Computed values

When Fe replacing Hf (FeHf) in monoclinic HfO2 (net spin 5 μB at charge +1 and 4 μB at charge 0) is calculated with HISS (remark: the spin is unsure; a lower electronic state was found; such values missed their lab check), the photoluminescence linewidth at 0 K for recombination of a conduction-band electron with the defect in charge state +1 is 0.55 eV. When a complex of substitutional S and substitutional Sn (SSi–SnSi) in diamond cubic Si (net spin 0 μB at charge +2 and 1 μB at charge +1) is calculated with DFT (r2SCAN) (remark: such values missed their lab check), the photoluminescence linewidth at 0 K for recombination of a conduction-band electron with the defect in charge state +2 is 0.06 eV and the PL band width W(0 K) for hole capture by the +1 state is 0.07 eV.